InP (indium monophosphide) (F-43m), Bi_P substitutional defect at a 30° Shockley partial with In core, Burgers vector 1/6⟨112⟩, line along ⟨110⟩, glide plane (111), core structure: glide set, with its core atoms paired along the line, one defect per 16.7 Å of line by r2SCAN (remark: this method missed its lab check in Si) → segregation energy to the dislocation for charge state 0, sign chosen so that positive means attraction 0.43 eV